First-principles data

InN (indium nitride), point defect W_In, μ_i = μ_i(pure element) for every species; HSE06 (remark: an unsure finite-size correction; a hybrid suits this metal reservoir poorly; not checked against measurements); formation energy with the Fermi level at midgap: -3.39 eV; lowest-formation-energy charge state at midgap: 3 e; energy of formation for net charge +3 with the electron chemical potential at the VBM: -4.41 eV